Simulation summary

According to DFT-HSE06, B(O) in α-Al₂O₃ (atoms exchanged with reservoirs of the pure elements) (remark: not checked against measurements) has a formation energy (charge -1, Fermi level at VBM) of 16.41 eV, a formation energy (charge -2, Fermi level at VBM) of 22.56 eV and a formation energy (charge -3, Fermi level at VBM) of 30.07 eV.
According to DFT-HSE06, Si(O) in tetragonal ZrO₂ (atoms exchanged with reservoirs of the pure elements) (remark: not checked against measurements) has a formation energy (charge +4, Fermi level at VBM) of -8.06 eV.
At the r2SCAN+rVV10 with HSE06 band edges level, Na(As) in monoclinic As₂Se₃ (P2₁/c, No. 14) (occupying the 4e lattice site, which has 3 selenium nearest neighbours at 2.42 Å on average, grown to best favour this defect, with sodium and arsenic chemical potentials of -2.22 eV and -0.34 eV measured from their elemental values) (remark: not converged with the cell's size; not checked against measurements) shows a formation energy (charge +2, Fermi level at VBM) of 0.14 eV, a formation energy (charge +1, Fermi level at VBM) of 0.59 eV, a formation energy (charge 0, Fermi level at VBM) of 1.04 eV, a formation energy (charge -1, Fermi level at VBM) of 2.43 eV, a formation energy (charge -2, Fermi level at VBM) of 3.44 eV and a formation energy for E_F in the middle of the band gap of 1.04 eV.
According to r2SCAN with HSE06 band edges, Mg on Ga's site in CuAu-ordered GaAlAs2 (P-4m2) (an ordered alloy, in the growth that favours it most, with chemical potentials relative to the elements of -1.28 eV for Mg and -0.85 eV for Ga) (remark: not checked against measurements) has a formation energy (charge -1, Fermi level at VBM) of 1.23 eV and a formation energy for E_F in the middle of the band gap of 0.31 eV.